DFT results

P42/mnm MgF2(100) on Cmcm TlI(010); r2SCAN+rVV10 with HSE06 band edges (remark: this method missed its lab check); band offset CBM(MgF2) − CBM(TlI) 1.64 eV
lead selenide (100) [Fm-3m]/calcium sulfate (010) [Cmcm]; r2SCAN+rVV10 with HSE06 band edges (remark: this method missed its lab check); band offset CBM(PbSe) − CBM(CaSO4) -4.06 eV
F-43m InAs(110) on Pm-3m CsPbF3(110); r2SCAN+rVV10 with HSE06 band edges; band offset CBM(InAs) − CBM(CsPbF3) -1.16 eV
gallium nitride (111)B [F-43m]/silicon carbide (111)A [F-43m], fit 4; r2SCAN+rVV10 with HSE06 band edges (remark: not checked against measurements); band offset CBM(GaN) − CBM(SiC) -0.55 eV [experiment: the interface of SiC with GaN: conduction band offset 0.62 eV (in size, on 6H-SiC, type-II)]
germanium telluride (11-20) [R3m]/rubidium hydride (110) [Fm-3m]; r2SCAN+rVV10 with HSE06 band edges (remark: this method missed its lab check); band offset CBM(GeTe) − CBM(RbH) -0.13 eV
bismuth vanadate (010) [C2/c]/rubidium hexachloroplatinate (100) [Fm-3m]; r2SCAN+rVV10 with HSE06 band edges (remark: this method missed its lab check); band offset CBM(BiVO4) − CBM(Rb2PtCl6) -0.77 eV
cadmium cyanamide (01-12) [R-3m]/lead selenide (110) [Fm-3m]; r2SCAN+rVV10 with HSE06 band edges (remark: this method missed its lab check); band offset CBM(CdCN2) − CBM(PbSe) 2.33 eV
I4/mmm Bi2O2Se(112) on I4/mmm Ba2HfS4(110); r2SCAN+rVV10 with HSE06 band edges; band offset CBM(Bi2O2Se) − CBM(Ba2HfS4) -0.62 eV